bare non-crystalline Al2O3, Cl atom (bonded to Al of the surface) of reacted HfCl4 (split into Cl3Hf (on Al and O) and Cl (on Al)), surface coverage 0.90 nm⁻² by r²SCAN+rVV10 (remark: one small patch, and a learned potential made the glass; other products may be lower) → bond length between adsorbate Cl and surface Al 2.23 Å, height above the topmost non-hydrogen atom of the adsorbate-free surface 0.4 Å
a-HfO2 with a surface OH coverage of 6.7 per nm², reaction [C6H13S]* + HfCp(NMe2)3 → NMe2* + [C6H13S]Hf(C5H5)(NMe2)2 (HfCp(NMe2)3 = (cyclopentadienyl)tris(dimethylamido)hafnium) at a full inhibitor layer of hexanethiol (bound by HexSH + OH* → C6H13S* + H2O; 4.2 per nm²), lateral cell area 1.19 nm², under 10 Pa of gas by transition-state theory on optB88-vdW//r²SCAN+rVV10 (remark: not checked against measurements; a higher saddle may lie on the way; from a constrained structure, not a true saddle; one patch of a glass that a learned potential made; with estimated vibrations) → Ea(from adsorbed state, 250 °C) in the Arrhenius rate law 2.82 eV, base-10 logarithm of the unimolecular rate constant from the adsorbed state in s⁻¹ at 250 °C -19.0, log10 of the fraction of impinging molecules that react at 250 °C -29.9
the gas-phase reaction Ti(MeCp)Et3 → Ti(MeCp)HEt2 + C2H4 by PBE0-D3(BJ) (remark: not checked against measurements) → ΔH‡ (298 K), one step 141.5 kJ mol⁻¹, entropy of activation at 298 K and 1 bar (one step) -15 J/(mol K)
dissociative (e,2e) reaction of gas-phase Co(O)H2 leading to atomic O and rearranged CoH2⁺ by ωB97M-V//ωB97X-D3(BJ) (remark: not checked against measurements; unsure, as CCSD(T) disagrees; the double hybrid and the other functionals disagree; a species has a lower, rearranged form; the neutral has a lower form) → thermochemical threshold Eth(0 K) 10.01 eV
additional O atom in a-Ta50C25N25, mean over cells, most stable site half filled in equilibrium with ideal triplet O2 gas by RPBE on rescaled r²SCAN geometries (remark: not checked against measurements; a most stable site has a host atom moved to another place, and a lower one may have been missed; a learned potential made the glass) → log10 of the gas pressure in bar at 25 °C -98.9, log10 of the gas pressure in bar at 100 °C -77.1, log10 of the gas pressure in bar at 400 °C -38.6
Ce-doped β-Ga2O3 (C2/m, 4.17% of Ga sites substituted, 1.6×10²¹ cm⁻³), ordered array of neutral impurities, 6 nearest-neighbor O, pure host's r2SCAN lattice, local symmetry Cs, spin-orbit coupling neglected by LAK on r²SCAN geometries (remark: not checked against measurements; dopant states pin the Fermi level, so the carrier count is an estimate) → mean energy of the minority-spin Ce f level in the conduction band (above the valence band edge) 6.08 eV, bottom of the minority-spin Ce f level in the conduction band (above the valence band edge) 5.77 eV, top of the minority-spin Ce f level in the conduction band (above the valence band edge) 6.82 eV, filling of the minority-spin Ce f level in the conduction band 0.0 %, share on Ce of the minority-spin Ce f level in the conduction band 84 %
anatase-based superlattice with TiO2 and ZrO2 layers parallel to the (001) plane, 1 and 1 cation planes in turn, stress-free, space group C2, the ideal anatase cell's axes a ≤ b by LDA (remark: not checked against measurements) → polar displacement parallel to a averaged over titanium sites 0.096 Å, site-averaged Ti polar displacement δb 0.096 Å, mean Ti polar displacement along the c axis 0.000 Å
a shorted capacitor of polar (Pca21) Hf0.5Zr0.5O2 (001) between Ti-ended TiN(111) electrodes, 6 cation planes thick, ordered alloy, rock-salt TiN strained to fit the film, abrupt single-domain model, polarization counted from cubic fluorite by LDA on r²SCAN+rVV10 geometries (remark: the same calculation in r2SCAN+rVV10 missed its lab check; the film is so thin that its interfaces distort its middle; includes any change in the interface's bonding) → change in the interfacial barrier EC − EF on ferroelectric switching (P away from minus toward the electrode) 0.29 eV
reaction Zn(C2H5)2(g) + MoO2Br2(g) → Mo(s) + ZnBr2(g) + C2H6(g) + 2 CO(g) + 2 H2(g) by ωB97M(2) with measured sublimation enthalpies (remark: the same calculation in ωB97M-V missed its lab check) → 298 K reaction enthalpy 0.21 eV
wurtzite AlN with Zn on 8.33% of the cation sites and Zr on 8.33% of the cation sites, (0001) film at -1% biaxial strain, one quasi-random Al40Zn4Zr4N48 cell by r2SCAN (remark: the same calculation in r2SCAN+rVV10 missed its lab check) → thickness-mode electromechanical coupling coefficient kt² 6.0 %
clean Si(001)-2x1 with its in-plane lattice constant changed by −3.0%, reaction C (adatom) + Si (top layer) → C (top layer) + Si (adatom) (an adatom's exchange into the top layer), surface supercell of 2.22 nm² by r²SCAN+rVV10 (remark: not checked against measurements) → ΔrE -0.50 eV
single Na atom on freestanding pristine monolayer 1T-PtS2 by RPBE on r²SCAN+rVV10 geometries (remark: the same calculation in r2SCAN+rVV10 missed its lab check) → binding energy at the global-minimum site with respect to the free atom, positive if bound 1.42 eV, saddle-point energy for permeation relative to the free atom 3.17 eV
AuAl [P21/m], Au vacancy, cell with β = 92° by RPBE (remark: the same calculation in r2SCAN missed its lab check on diffusion in compounds) → E_f,eff (300 °C, stoichiometric composition) 0.65 eV
the gas-phase ligand exchange RuCl2(CO)3 + Si2H6 → RuHCl(CO)3 + SiH3SiH2Cl by PBE0-D3(BJ)//ωB97X-D3(BJ) (remark: not checked against measurements) → ΔH‡ (298 K, singlet path, vs. separated reactants) -51.8 kJ mol⁻¹
aqueous protolysis reaction [Rh(H2O)6]³⁺ ⇄ [Rh(OH)(H2O)5]²⁺ + H⁺ by ωB97M-V/C-PCM//B3LYP-D4 with no outer waters and a literature proton hydration energy (remark: the same calculation in ωB97M-V/SMD missed its lab check) → acid dissociation exponent at 25 °C -13.1
gas-phase reaction VO(OiPr)3 + HF → VOF(OiPr)2 + iPrOH by r²SCAN-D4//PBE0-D3(BJ) (remark: not checked against measurements) → ΔrH(298 K) -22.8 kJ mol⁻¹
Al on Ga's site with added H near the interface of amorphous Al2O3 on amorphous InGa3Zn2O8, 2.1 Å into the amorphous InGa3Zn2O8 from interface 1 by HSE06 (remark: one site in one model; not checked against measurements) → defect passivation energy, H2 molecule reference, mid-gap Fermi level of amorphous InGa3Zn2O8 (negative = energy released) -1.87 eV
TiN [Fm-3m], A step (close-packed, with a square microfacet) on the N-ended (111) surface, unreconstructed, one layer high, from the vicinal (223) surface with terraces 12.0 Å wide, lowest-energy edge termination in PBEsol at midway chemical potentials, whose least coordinated atom is N with 3 neighbours, with 0.33 fewer N atoms per period than the crystal and its terraces would have by LDA on rescaled PBEsol geometries (remark: the same calculation in r2SCAN+rVV10 missed its lab check; the unreconstructed terrace may be unstable against steps) → ledge energy per edge period with μ at the mean of its pure-element bounds -956 meV, ledge energy per unit length at the centre of the chemical potential window set by the pure elements -323.3 meV/Å, step formation energy per period in the Ti-rich limit (μ_Ti of pure Ti) -1682 meV, step formation energy per period in the N-rich limit (μ_N of pure N) -230 meV
unpassivated Ge(100) with a p(2×2) asymmetric-dimer structure compared to a-SiO2 with 4.1 OH sites per square nanometer, initial uptake of SnCl4 with no inhibitor, precursor supplied at 10 Pa by transition-state theory on optB88-vdW//r²SCAN+rVV10 (no better than guessing on published processes) (remark: r2SCAN+rVV10 missed its lab check on sticking probabilities; first steps on ideal surfaces, not a film's selectivity; one patch of a glass that a learned potential made; the slab has a lower form; this approach missed its lab check on selectivity; uptake on SiO2 may be too low; uptake on bare Ge may be too high) → log₁₀ of the uptake rate on bare Ge relative to that on SiO2 (T = 250 °C) 4.2, log₁₀ of the uptake rate on bare Ge relative to that on SiO2 (T = 400 °C) 4.3, log₁₀ of the uptake rate on bare Ge relative to that on SiO2 (T = 550 °C) 4.2
Ti [#194], interstitial nitrogen, most favorable position, N 6-fold coordinated by Ti by r2SCAN → q_Bader(N) -1.93 e, volume of the N atom's Bader basin 11.1 Å3
ZrRhGe [#62], r2SCAN-relaxed structure, b < a < c by r2SCAN → areal ballistic conductance for transport normal to the (001) plane 0.466 ×10¹⁵ S/m², areal ballistic conductance for transport normal to the (100) plane 0.361 ×10¹⁵ S/m², areal ballistic conductance for transport normal to the (010) plane 0.463 ×10¹⁵ S/m², areal ballistic conductance for transport normal to the (110) plane 0.442 ×10¹⁵ S/m², areal ballistic conductance for transport normal to the (101) plane 0.417 ×10¹⁵ S/m², areal ballistic conductance for transport normal to the (011) plane 0.483 ×10¹⁵ S/m²
bromine transfer from adsorbed Ta(NH3)Br2 to the N-terminated ε-TaN(10-11) surface to form adsorbed Ta(NH3)Br by harmonic transition-state theory on RPBE//rev-vdW-DF2 → decadic logarithm of the forward rate coefficient in s⁻¹ at 200 °C 12.4, decadic logarithm of the forward rate coefficient in s⁻¹ at 300 °C 12.4, decadic logarithm of the forward rate coefficient in s⁻¹ at 400 °C 12.5, log10 of the backward rate constant in site⁻¹ s⁻¹ at 300 °C and unit coverages 8.2
Cl adatom on Rh(111) by detailed balance with unit sticking on r²SCAN+rVV10//rev-vdW-DF2 (remark: the same calculation in rev-vdW-DF2 missed its lab check on binding energies; the slab's lower magnetic state isn't used) → common logarithm of the desorption rate coefficient k_des in s⁻¹ at 200 °C -25.6, common logarithm of the desorption rate coefficient k_des in s⁻¹ at 300 °C -18.7, common logarithm of the desorption rate coefficient k_des in s⁻¹ at 400 °C -13.7
unfunctionalized (0001) face of hexagonal La2O3, surface O atom (bonded to H and 3 La; 0.4 Å above the adsorbate-free surface's top heavy atom) beside reacted acetic acid (split into C2H3O2 (on La) and H (on O)), surface coverage 0.83 nm⁻² by r²SCAN ΔSCF on r²SCAN+rVV10 geometries (remark: its lab check passed, but had no case like this; the substrate's O line converged slowly; other products may be lower) → O 1s core-level shift excluding final-state screening, relative to the same line of the substrate 1.41 eV